Simulation summary

orthorhombic ZnGeN2 (100) surface, 8.3 Å slab by GGA-PBE -> mean distance to the closest neighbouring atom 1.860 Å, separation of the film's two opposite outermost atomic planes 6.708 Å, minimum atomic pair distance r_min 1.785 Å
TiZrN2 (110) surface (space group P4/mmm, no. 123), 8.8 Å slab by r²SCAN -> mean distance to the closest neighbouring atom 2.109 Å, separation of the film's two opposite outermost atomic planes 6.777 Å, minimum atomic pair distance r_min 1.964 Å
PtSSe (space group P3m1, no. 156), ultrathin sheet, 3L by rev-vdW-DF2 -> mean distance to the closest neighbouring atom 2.457 Å, height difference Δz between the highest and lowest atoms 12.55 Å, avg. interlayer spacing 5.001 Å
Al5PAs4 (11-20) surface (space group R3m, no. 160), 8.0 Å slab by GGA-PBEsol -> mean distance to the closest neighbouring atom 2.409 Å, separation of the film's two opposite outermost atomic planes 6.555 Å, minimum atomic pair distance r_min 2.326 Å